formula	case	functional	remark	result
polar orthorhombic (Pca21) Hf0.5Zr0.5O2 with Ho on 12.5% of the cation sites and compensating vacancies on 3.12% of the O sites	stress-free, one quasi-random Hf14Zr14Ho4O62 cell, single domain, axis 1 the long one and 3 along the polarization as counted from fluorite	r2SCAN+rVV10	not checked against measurements	elastic constant C11 339 GPa; elastic constant C22 382 GPa; elastic constant C33 386 GPa; elastic constant C23 133 GPa; elastic constant C13 118 GPa; elastic constant C12 148 GPa
polar orthorhombic (Pca21) Hf0.25Zr0.75O2 with Mg on 3.12% of the cation sites and compensating vacancies on 1.56% of the O sites	stress-free, one quasi-random Zr24Hf7MgO63 cell, single domain, axis 1 the long one and 3 along the polarization as counted from fluorite	DFT-LDA	not checked against measurements	elastic constant C11 387 GPa; elastic constant C22 387 GPa; elastic constant C33 381 GPa; elastic constant C23 133 GPa; elastic constant C13 127 GPa; elastic constant C12 159 GPa
germanium-doped wurtzite Zn0.67Mg0.33O (4.17% of the cation sites) with 4.17% compensating cation vacancies	0 GPa, Zn28Mg16Ge2O48 quasirandom supercell, single configuration, one polar domain	DFT (PBEsol)	not checked against measurements	elastic constant C11 175 GPa; elastic constant C12 100 GPa; elastic constant C13 84 GPa; elastic constant C33 149 GPa; elastic constant C44 39 GPa
polar orthorhombic (Pca21) HfO2 with Ba on 6.25% of the cation sites and compensating vacancies on 3.12% of the O sites	(111) film at +2% biaxial strain, one quasi-random Hf30Ba2O62 cell, single domain, axis 1 the long one and 3 along the polarization as counted from fluorite	r2SCAN meta-GGA	not checked against measurements; the polar phase is strongly distorted	elastic constant C11 221 GPa; elastic constant C22 308 GPa; elastic constant C33 343 GPa; elastic constant C23 83 GPa; elastic constant C13 55 GPa; elastic constant C12 62 GPa